DFT results

Compound	Symmetry	Case	Method	Result
orthorhombic perovskite BaZrS3	-	under biaxial strain of -1.5% in the (010) plane	PBEsol	longest center-to-vertex distance in the Ba coordination polyhedron 3.414 angstrom; out-of-plane strain ε⊥ for the (010) orientation 1.147 %
BaSrHf2O6	Cmmm	+0.75% axial strain in the [100] direction	PBEsol	longest center-to-vertex distance in the Ba coordination polyhedron 3.117 angstrom; average strain perpendicular to the loading direction -0.132 %
BaTiO3	Amm2	-	PBEsol	longest center-to-vertex distance in the Ba coordination polyhedron 2.918 angstrom